Simulation summary

With the study of adsorption in BEEF-vdW (on RPBE's structures), we obtain for NiHf₂Si₂(010) (C2/m, No. 12) (slab: large) a spread of the adsorption energy of C over BEEF-vdW's ensemble of 0.27 eV, a spread of the adsorption energy of O over BEEF-vdW's ensemble of 0.32 eV and a spread of the adsorption energy of C less that of O over BEEF-vdW's ensemble of 0.32 eV.